First-principles data

r2SCAN+rVV10//rev-vdW-DF2 run on adsorbed CH3CH2CH3 on Ni(111) (remark: the same calculation in rev-vdW-DF2 missed its lab check on binding energies) finished: ΔG of adsorption at 200 °C and a pressure of 10 Pa, harmonic adsorbate model = 0.62 eV, ΔG of adsorption at 300 °C and a pressure of 10 Pa, harmonic adsorbate model = 0.84 eV, ΔG of adsorption at 400 °C and a pressure of 10 Pa, harmonic adsorbate model = 1.05 eV
rev-vdW-DF2 run on N2 adsorbed on Co/Si-terminated CoSi(100) (remark: this method missed its lab check on binding energies) finished: ΔG of adsorption at 200 °C and a pressure of 10 Pa, harmonic adsorbate model = 0.12 eV, ΔG of adsorption at 300 °C and a pressure of 10 Pa, harmonic adsorbate model = 0.34 eV, ΔG of adsorption at 400 °C and a pressure of 10 Pa, harmonic adsorbate model = 0.56 eV